Simulation summary

an N dangling bond (backed by two Si) with added H near the interface of Si3N4 on the polar faces of GaN (1.8 Å into the amorphous Si3N4 from interface 2, the N face, (000-1), of GaN against Si3N4) was studied in HSE06 (remark: one site in one model; shallow levels aren't counted; a lower structure may be missing; a form with H as a separate proton is probably lower), where its q (E_VBM ≤ EF ≤ E_CBM, GaN) equals 0.00 e.